Calculated properties

DD-PBE0 gives Ga substituting for Si in Zn2SiO5 (Imm2) (1 in 4) a calculated widest gap in the density of states around EF of 3.653 eV, a calculated occupied-unoccupied gap of 1.157 eV, a net spin magnetic moment per cell of 1 μB and a maximum local spin moment of 0.404 μB.
r²SCAN predicts that ZrNiSi2 (Cmcm) has an a of 3.698 Å, a cell length b of 16.47 Å and a c-axis lattice parameter of 3.817 Å.
GGA-PBEsol predicts that TaPt4 (1 1 0) (I4/m) (13.3 Å slab) has a work function of 5.08 eV.
GGA-PBEsol gives a substitutional phosphorus impurity at the sulfur site in PdPt3S4 (P4_2/m) (1/16 substitution) a substitution energy of 0.51 eV.